Mg3Rh2PtIn3 in P-62m; mBEEF; DOS near EF (about ±0.2 eV): 0.425 states/eV per atom
CuTa in Cmmm, #65, fixed TaAl cell; r2SCAN; electron-phonon coupling constant λ: 0.864; electronic mean free path ℓ at 300 K: 3.232 nm
YPt2Si2 in I4/mmm; HSE06; ΔEf: -1.17 eV atom⁻¹
Cd2Sn2SSe3 in Pmm2; r2SCAN; ΔEf: -0.52 eV atom⁻¹
In2Cu3Sc2 in R-3m, #166; N12; ΔEf: -0.13 eV atom⁻¹
Co4Mn3Ge in I4/mmm, #139, +0.8% (100) biaxial strain; PBEsol; total magnetic moment per atom: 1.62 μB per atom
CaInVF6 in P312, -2.25% uniaxial strain along [0001], other dimensions held; r2SCAN+rVV10; total magnetic moment per atom: 0.22 μB per atom
Sn2Ca3SrO8 in Pm, #6; MS0; ΔEf: -2.64 eV atom⁻¹